First-principles data

r2SCAN+rVV10 predicts that (Nd, Al) co-substituted perovskite CaTiO3 (1 Nd on Ca sites and 1 Al on Ti sites per 8 formula units) (one special quasirandom structure, stress-free, space group P1) (remark: not checked against measurements) has an average distance from Ca to its bonded neighbors of 2.477 Å, a minimum first-shell bond length R_min of Ca of 2.316 Å, an effective coordination number of Ca of 7.8, a largest calcium shift from the ideal position of 0.29 Å, an average distance from Nd to its bonded neighbors of 2.503 Å and a minimum first-shell bond length R_min of Nd of 2.358 Å.